## SnAsTe3 (R3m), sheet, 1 layer
r2SCAN+rVV10+SOC results
WF: 4.98 eV

## V6Mo2Mn (C2/m), (001) surface, 18.9 Å film
HSE06 results
WF: 3.53 eV

## FeCo₃Pd₃ (Imm2, No. 44), (100) facet, 5.3 Å film
r2SCAN results
WF: 4.31 eV

## NbRu₂NiAl₂ (Amm2, No. 38), (010) facet, 6.3 Å film
PBEsol results
WF: 4.65 eV

## scandium monotelluride (P4/nmm, No. 129), (110) facet, 14.1 Å film
r2SCAN+SOC results
WF: 3.46 eV

## Sr₆ZnBi₂ (P6̄2m, No. 189), (101̄0) facet, 22.9 Å film
r2SCAN results
WF: 2.52 eV

## μ-Ta₆Fe₇, (101̄1) facet, 12.3 Å film
r2SCAN results
WF: 4.17 eV

## MoPt6Ni5, (001) film, about 11 Å thick ({110} on the underlying tetragonal axes)
PBEsol results
WF: 5.27 eV

## MoPd2 (Cmcm), (100) surface, 8.2 Å film
PBEsol results
WF: 5.13 eV

## Ta₄Al₂CN (P3̄m1, No. 164), (112̄0) facet, 4.5 Å film
PBEsol results
WF: 3.83 eV

## PdPtGe (I4̄m2, No. 119), (100) facet, 7.9 Å film
PBEsol results
WF: 4.96 eV

## Au5Cu4, (001) film, about 7 Å thick, with Li for the outermost Au
PBEsol results
remark: doubtful
WF: 3.39 eV